Simulation summary

PBE+D3(BJ) predicts that tetragonal Ag2ZnPbS4 in I-42m (under biaxial strain of +2.4% in the (100) plane) has an energy relative to the unstrained cell of 3.114 meV/atom and a mean in-plane stress, positive in tension of 0.879 GPa.
DFT (PBEsol) gives orthorhombic La3TiAl2O9 in Cmmm (under biaxial strain of +1.6% in the (001) plane) a density of states within about 0.4 eV of the Fermi level of 0.257 states/eV per atom, a spin polarisation near the Fermi level of 35.56 %, a largest spin moment on one atom of 0.627 μB, an energy relative to the unstrained cell of 6.070 meV/atom and a mean in-plane stress, positive in tension of 5.551 GPa.